Computed values

MgBa2AsP (Cmc2_1, #36) / r²SCAN+rVV10 / rms displacement along one axis at 298 K (Ba) 0.106 Å / rms displacement along one axis at 298 K (Mg) 0.109 Å / rms displacement along one axis at 298 K (As) 0.098 Å / rms displacement along one axis at 298 K (P) 0.103 Å
Ni(NO3)2·2H2O (P2_1/c, #14) / r²SCAN+U+rVV10 / rms displacement along one axis at 298 K (Ni) 0.094 Å / rms displacement along one axis at 298 K (N) 0.103 Å / rms displacement along one axis at 298 K (H) 0.206 Å / rms displacement along one axis at 298 K (O) 0.123 Å
Rh3VS4 (P-43m) / r2SCAN meta-GGA / rms displacement along one axis at 298 K (Rh) 0.127 Å / rms displacement along one axis at 298 K (V) 0.089 Å / rms displacement along one axis at 298 K (S) 0.119 Å
SrNi2P2 (I4/mmm) / r2SCAN meta-GGA / rms displacement along one axis at 298 K (Sr) 0.091 Å / rms displacement along one axis at 298 K (Ni) 0.095 Å / rms displacement along one axis at 298 K (P) 0.091 Å
Er6CsCI12 (R-3, #148) / r²SCAN+rVV10 / rms displacement along one axis at 298 K (Cs) 0.199 Å / rms displacement along one axis at 298 K (Er) 0.103 Å / rms displacement along one axis at 298 K (C) 0.139 Å / rms displacement along one axis at 298 K (I) 0.129 Å
hexagonal Pm2O3 / r2SCAN meta-GGA / rms displacement along one axis at 298 K (Pm) 0.071 Å / rms displacement along one axis at 298 K (O) 0.089 Å
In2O5P (P-1, #2) / r2SCAN meta-GGA / rms displacement along one axis at 298 K (In) 0.077 Å / rms displacement along one axis at 298 K (P) 0.067 Å / rms displacement along one axis at 298 K (O) 0.087 Å
GeB4O7 (Pmn2_1, #31) / r2SCAN meta-GGA / rms displacement along one axis at 298 K (Ge) 0.074 Å / rms displacement along one axis at 298 K (B) 0.059 Å / rms displacement along one axis at 298 K (O) 0.063 Å
Cu2FeGeS4 (I-42m) / r2SCAN meta-GGA / rms displacement along one axis at 298 K (Cu) 0.117 Å / rms displacement along one axis at 298 K (Fe) 0.099 Å / rms displacement along one axis at 298 K (Ge) 0.086 Å / rms displacement along one axis at 298 K (S) 0.092 Å
Al2CuCl8 (P2_1/c, #14) / r²SCAN+rVV10 / rms displacement along one axis at 298 K (Cu) 0.176 Å / rms displacement along one axis at 298 K (Al) 0.158 Å / rms displacement along one axis at 298 K (Cl) 0.186 Å
NbSe3 (P2_1/m, #11) / r²SCAN+rVV10 / rms displacement along one axis at 298 K (Nb) 0.077 Å / rms displacement along one axis at 298 K (Se) 0.087 Å
GaCrV2O6 (R3) / r²SCAN+U / rms displacement along one axis at 298 K (Ga) 0.064 Å / rms displacement along one axis at 298 K (Cr) 0.057 Å / rms displacement along one axis at 298 K (V) 0.059 Å / rms displacement along one axis at 298 K (O) 0.070 Å
Cr5CuSe8 (F-43m, #216) / r2SCAN meta-GGA / rms displacement along one axis at 298 K (Cu) 0.108 Å / rms displacement along one axis at 298 K (Cr) 0.093 Å / rms displacement along one axis at 298 K (Se) 0.095 Å
Gd5O4(SeO3)2Br3 (C2/m) / r2SCAN meta-GGA / rms displacement along one axis at 298 K (Gd) 0.080 Å / rms displacement along one axis at 298 K (Se) 0.085 Å / rms displacement along one axis at 298 K (Br) 0.134 Å / rms displacement along one axis at 298 K (O) 0.116 Å
AlV2C MAX phase / r2SCAN meta-GGA / rms displacement along one axis at 298 K (V) 0.053 Å / rms displacement along one axis at 298 K (Al) 0.071 Å / rms displacement along one axis at 298 K (C) 0.059 Å
MnMgO3 (Pnma, #62) / r²SCAN+U / rms displacement along one axis at 298 K (Mg) 0.080 Å / rms displacement along one axis at 298 K (Mn) 0.050 Å / rms displacement along one axis at 298 K (O) 0.070 Å
W3Mo (P4/mmm) / r2SCAN meta-GGA / rms displacement along one axis at 298 K (W) 0.046 Å / rms displacement along one axis at 298 K (Mo) 0.047 Å
BaSi4O9 (P321, #150) / r2SCAN meta-GGA / rms displacement along one axis at 298 K (Ba) 0.089 Å / rms displacement along one axis at 298 K (Si) 0.059 Å / rms displacement along one axis at 298 K (O) 0.075 Å
V2MgO4 (I4_1/a, #88) / r²SCAN+U / rms displacement along one axis at 298 K (Mg) 0.070 Å / rms displacement along one axis at 298 K (V) 0.062 Å / rms displacement along one axis at 298 K (O) 0.070 Å
LaMo3B4O12 (R32, #155) / r²SCAN+U / rms displacement along one axis at 298 K (La) 0.086 Å / rms displacement along one axis at 298 K (Mo) 0.068 Å / rms displacement along one axis at 298 K (B) 0.080 Å / rms displacement along one axis at 298 K (O) 0.102 Å
Nb2Ca2O7 (P-1, #2) / r2SCAN meta-GGA / rms displacement along one axis at 298 K (Ca) 0.092 Å / rms displacement along one axis at 298 K (Nb) 0.076 Å / rms displacement along one axis at 298 K (O) 0.106 Å
ZrSiS (P4/nmm, #129) / r2SCAN meta-GGA / rms displacement along one axis at 298 K (Zr) 0.058 Å / rms displacement along one axis at 298 K (Si) 0.066 Å / rms displacement along one axis at 298 K (S) 0.067 Å
Ag2PO3F (C2/c, #15) / r2SCAN meta-GGA / rms displacement along one axis at 298 K (Ag) 0.164 Å / rms displacement along one axis at 298 K (P) 0.129 Å / rms displacement along one axis at 298 K (O) 0.157 Å / rms displacement along one axis at 298 K (F) 0.173 Å
Dy2CuS2O14Te2 (P-1, #2) / r2SCAN meta-GGA / rms displacement along one axis at 298 K (Dy) 0.077 Å / rms displacement along one axis at 298 K (Cu) 0.085 Å / rms displacement along one axis at 298 K (Te) 0.079 Å / rms displacement along one axis at 298 K (S) 0.080 Å / rms displacement along one axis at 298 K (O) 0.104 Å